DFT results

crystal & case & method & remark & N 1s core-level shift relative to N bonded to 2 C and Si in gas-phase SiH(NMe2)3 [eV] \\
\hline
bare (-111) surface of monoclinic HfO$_{2}$ & N atom (in C2H6N; bonded to 2 C, and to Hf of the surface) of the adsorbed product of the step SiH(NMe2)3 → SiH(NMe2)2* + NMe2*, coverage = 0.76/nm2 & PBEsol ΔSCF on r²SCAN+rVV10 geometries & not checked against measurements; the product may have lower forms & -1.52 \\
α-cristobalite SiO$_{2}$(101) slab with single (Q3) silanols at a coverage of 4.9 nm⁻² & N atom (in C4H13N2O3Si; bonded to 2 C and Si; one of 2 alike) of the adsorbed product of the step O-SiH(NMe2)2* + O3 → O-SiH(NMe2)(NMeCH2-OOOH)* (earlier: SiH(NMe2)3 binds at O-H and loses NMe2 as HNMe2), coverage = 0.61/nm2 & HSE06 ΔSCF on r²SCAN+rVV10 geometries & not checked against measurements; the product may have lower forms & 0.86 \\